DFT results

Q: What does harmonic transition-state theory on RPBE//rev-vdW-DF2 give for the breakup of surface-bound SiF2I into surface-bound SiF2 and I fragments on (021)-oriented, Si-terminated C49 TiSi2 (crystal axes chosen so that a < c < b) (remark: a pose with a barely broken bond is lower; the surface itself rearranges; an earlier saddle may be higher)?
A: The log10 of the forward rate constant in s⁻¹ (200 °C) is 7.9, the log10 of the forward rate constant in s⁻¹ (300 °C) is 8.7 and the log10 of the forward rate constant in s⁻¹ (400 °C) is 9.2.

Task: estimate the optB88-vdW//rev-vdW-DF2 result for the elementary step CH3CH(CH3)CH3* → CH3C(CH3)CH3* + H* on the N-terminated (10-11) surface of ε-phase TaN (remark: the same calculation in rev-vdW-DF2 missed its lab check).
Answer: activation barrier from the adsorbed reactant 0.57 eV and energy of the transition state relative to the gas-phase reactant -0.20 eV

Q: What does DFT-PBEsol give for a two-dimensional GeSe monolayer with the SnS-type lattice (at +2% biaxial strain, in a form with no polar shift, on the polar form's lattice) (remark: not checked against measurements)?
A: The energy relative to the polar form is 62.51 meV per 4-atom cell.

Task: estimate the transition-state theory on r2SCAN+rVV10 result for MoF6 adsorbed on a full inhibitor layer of aniline (bound by aniline → C6H6N* + ½ H2; 4.5 per nm²), less one molecule per cell, on clean TiN (100) facet (1.78 nm² cell, gas at 10 Pa) (remark: not checked against measurements; it binds more strongly between the inhibitors; the adsorbed precursor is ionized, so this holds only at about one per cell; with estimated vibrations).
Answer: log10 of the equilibrium fractional coverage by the intact molecule, ignoring reactions (400 °C) -0.9

Task: estimate the HSE06 on r2SCAN geometries result for a Zn atom (bonded to 4 O; 3.92 Å from the defect) at an O vacancy holding two H (charge 0; as two H on metals; the missing O was bonded to 2 Ga and 1 Zn; nearest metals Ga at 1.8 Å, Zn at 2.0 Å, Zn at 2.5 Å, Zn at 2.6 Å and Zn at 3.5 Å) in amorphous gallium-zinc oxide (1:2 Ga:Zn) (remark: such values missed their lab check; a learned potential made the glass; includes a lasting rearrangement of the glass; the sign means little, as η is near 1).
Answer: quadrupole coupling C_Q of ⁶⁷Zn -23.2 MHz

Q: What does DFT (LDA) give for wurtzite Al0.75Sc0.25N co-doped with Zn (4.17% of cation sites) and Zr (4.17% of cation sites) (stress-free, one quasi-random Al32Sc12Zr2Zn2N48 cell)?
A: The static permittivity perpendicular to c (at fixed strain) is 9.92 and the static permittivity along c (at fixed strain) is 13.73.

Q: What does PBEsol (partly with r2SCAN force constants) + T-matrix and Boltzmann transport give for Si on Ga's site in ZnInGaO4 (R3m) (ordered model, charge +1, no free-carrier scattering, averaged over directions) (remark: the same calculation in r2SCAN missed its lab check on dopants that give free carriers; the defect's scattering is probably a little low; the real, disordered material conducts heat much less well)?
A: The threshold defect concentration (lowering the lattice thermal conductivity at 300 K by 10%) is 2.3e+20 cm⁻³.

Task: estimate the LAK on r2SCAN geometries result for an O atom (bonded to 3 In and 1 Zn; 3.87 Å from the defect) at interstitial H (charge -1; as a hydroxyl; nearest metals Zn at 2.4 Å, Zn at 2.4 Å, Zn at 2.5 Å, In at 2.7 Å and In at 3.0 Å) in amorphous In-Zn oxide (In:Zn = 1:1) (remark: such values missed their lab check; a learned potential made the glass; it may ionize in a larger cell; metals trap two of the electrons, and in HSE06 such forms are almost never as stable as charge +1).
Answer: quadrupole coupling C_Q of ¹⁷O 2.86 MHz

Q: What does HSE06 on r2SCAN geometries give for heavily Te-doped 4H-SiC (P6_3mc) with 2.78% substitution on the Si sublattice (1.3×10²¹ cm⁻³) (periodic array of neutral dopants, site beside 4 C (quasi-cubic), at the undoped r2SCAN lattice, site symmetry m, no spin-orbit coupling) (remark: not checked against measurements; another form is close in energy, and other methods may prefer it)?
A: The shift of the valence band edge on doping (aligned at the host's cores) is -0.051 eV, the spectral weight kept by the valence band edge is 97 % and the share of the valence band edge on Te is 1.0 %.

Task: estimate the RPBE result for a single Ir adatom on two layers of pseudomorphic Rh on Ir(111) (remark: not checked against measurements; functionals disagree on its spin; the added element's arrangement is assumed).
Answer: hopping diffusion barrier in the easiest direction 0.313 eV

Q: What does ωB97M(2)//PBE0-D3(BJ) give for the gas-phase reaction Cr(CO)5(OH2) → Cr(CO)4(OH2) + CO (remark: this method missed its lab check; a structure keeps a stray imaginary mode)?
A: The bond dissociation enthalpy at 298 K is 139.9 kJ/mol.

Q: What does a collision-limit estimate on PBE0-D3(BJ) give for the gas-phase reaction ZnMeBr → ZnMe + Br (remark: not checked against measurements)?
A: The log10 of an upper bound on the high-pressure rate constant in s⁻¹ (200 °C) is -27.1, the log10 of an upper bound on the high-pressure rate constant in s⁻¹ (300 °C) is -19.5 and the log10 of an upper bound on the high-pressure rate constant in s⁻¹ (400 °C) is -14.2.

Task: estimate the HSE06 ΔSCF on r2SCAN geometries result for As on C's site next to B on C's site in C (Fd-3m) (charge 0, atom: B with 3 C at 1.55 Å and 1 As at 1.78 Å, part of the defect) (remark: such values missed their lab check, which had only other elements).
Answer: core-level B 1s binding-energy shift (relative to B on C's site at charge -1) 1.08 eV

Q: What does DFT-r2SCAN give for an O atom (bonded to 1 In and 3 Zn; 2.71 Å from the defect) at an O vacancy (charge +2; the missing O was bonded to 1 In and 2 Zn; nearest metals Zn at 2.2 Å, In at 2.6 Å, Zn at 2.9 Å, Zn at 3.2 Å and In at 3.2 Å) in amorphous In-Ga-Zn-O (In:Ga:Zn = 3:1:2) (remark: not checked against measurements; a learned potential made the glass; without the cell's charged background, about 0.2 eV higher per unit of positive charge; with the core hole its sign may differ)?
A: The initial-state O 1s binding-energy shift (relative to its element's mean in the defect-free film) is 0.06 eV and the initial-state O 1s binding-energy shift (relative to the same atom without the defect) is 0.53 eV.

Task: estimate the detailed balance with unit sticking on optB88-vdW//rev-vdW-DF2 result for Al(CH3)2I adsorbed on Cu(111) (remark: the same calculation in rev-vdW-DF2 missed its lab check on binding energies).
Answer: log10 of the desorption rate constant in s⁻¹ (200 °C) -0.1, log10 of the desorption rate constant in s⁻¹ (300 °C) 2.8 and log10 of the desorption rate constant in s⁻¹ (400 °C) 4.9

Task: estimate the DFT-r2SCAN result for interstitial fluorine in a stack of amorphous HfO2 sandwiched between Pt(111) electrodes (1.9 Å from the electrode's outer plane at interface 1, 9.9×10¹³ per cm²) (remark: one site in one model; only metastable here; only its sign was checked against measurements).
Answer: shift of the electron barrier (positive if the effective work function rises) 0.06 eV